First-principles data

r²SCAN gives Ba2RhPt3In4 (space group P-4m2) an average QTAIM atomic volume of Ba of 25.9 Å3, an average QTAIM atomic volume of Rh of 23.1 Å3, an average QTAIM atomic volume of Pt of 28.5 Å3 and an average QTAIM atomic volume of In of 20.4 Å3.
r2SCAN+U+rVV10 gives WMo2O8 (space group C2/m) a m*_h,b of 0.55 m0 and a m_h* (∥ a) of 1.1 m0.
r²SCAN gives tetragonal La5AuZn4 (space group P4/mmm) (remark: metallic, and in good metals electrons carry most of the heat) a B/G ratio of 2.08, a longitudinal wave speed c_L of 3.47 km/s, a sound velocity v_T (shear mode) of 1.88 km/s, an average sound speed v_avg of 2.10 km/s, a θ_Debye of 210 K and an amorphous limit of the lattice thermal conductivity of 0.45 W/(m·K).
r2SCAN+U predicts that monoclinic MoSi2O6 (space group C2/c) has a hole effective mass at 20° from the a axis of 3.3 m0, a m*_h,b of 5.4 m0 and a hole effective mass at 20 degrees from the direction perpendicular to the ab plane of 6.8 m0.
r²SCAN gives monoclinic ThPa2Pu3P6 (space group C2/m) a volume per atom of 23 A^3/atom.
r²SCAN gives BaTe2O6 (space group Cmcm) a m_e* of 1.10 m0.
r2SCAN+rVV10 shifted to the HSE06 gap predicts that Na2HgCdBr6 (space group R3) has a n(0) of 2.01, an electronic part of the relative permittivity (ε_el) of 4.05, a 589 nm refractive index of 2.13, a long-wavelength Δn of 0.001, a birefringence Δn at 589 nm of 0.014 and an E_onset (direct absorption, α = 1/μm) of 2.73 eV.
r²SCAN predicts that tetragonal CaRh4In8 (space group I4/mmm) has a volume-specific absorption cross-section σ_abs/V of a small sphere in H₂O (400–700 nm) of 20 μm²/μm³ and a volume-specific absorption cross-section σ_abs/V of a small sphere in H₂O (700–1350 nm) of 5.8 μm²/μm³.
r²SCAN gives monoclinic Mg3Au4Al2 (space group C2/m) a mean atoms-in-molecules (AIM) charge on Mg of 1.62 e, a mean atoms-in-molecules (AIM) charge on Au of -2.05 e and a mean atoms-in-molecules (AIM) charge on Al of 1.67 e.
r²SCAN predicts that Ta2O3(SeO3)2 (space group P21/c) has a volume per atom of 14 A^3/atom.
r²SCAN gives tetragonal NiCu4Au2 (space group I4/mmm) a CIELAB lightness L* of 84, an a* coordinate in CIELAB color space of -1, a CIELAB b* of 2 and a chroma C* of 2.
r2SCAN with spin–orbit coupling gives orthorhombic Na2YCl5 (space group Cmcm) a band gap E_g including spin-orbit coupling (r2SCAN) of 5.04 eV.
r²SCAN predicts that monoclinic KNaRuO4 (space group P21/m) has an electron effective mass m_n* (density of states) of 16 m0, an effective density of states at the conduction band edge at 300 K of 1.6e+21 cm⁻³, a splitting between the lowest CB and the next like-spin CB of 0.00 eV, a density of states effective mass of holes of 21 m0, a valence-band effective DOS at 300 K of 2.4e+21 cm⁻³ and a separation of the two highest valence bands in the VBM spin channel of 0.05 eV.
r2SCAN+rVV10 predicts that triclinic C8H12FNO4S (space group P-1) has an occupation n_2p per C atom of 2.8, a band center ε_2p − E_VBM of occupied C states of -4.85 eV, an occupation n_1s per H atom of 0.6, a band center ε_1s − E_VBM of occupied H states of -5.43 eV, an occupation n_2p per O atom of 4.8 and a band center ε_2p − E_VBM of occupied O states of -3.64 eV.
r²SCAN gives tetragonal SrCu2P4 (space group I4/mmm) a principal EFG component V_zz at the Sr site of -4.27 ×10²¹ V/m², a η_Q(Sr) of 0.00, a magnitude of the Sr quadrupole coupling constant of 31.5 MHz, a highest-frequency Sr NQR line of 5.25 MHz, a principal EFG component V_zz at the Cu site of 1.57 ×10²¹ V/m² and a η_Q(Cu) of 0.00.
r2SCAN+rVV10 gives PbCl2-type BaBrCl (space group Pnma) a c-axis hole mass m_h,c of 1.2 m0, a m*_h,b of 2.1 m0 and a m_h* (∥ a) of 3.5 m0.